First-principles data

[DFT-r2SCAN] AuAgSe (Cmcm): shear elastic modulus = 11 GPa, Young's modulus (Y) = 29 GPa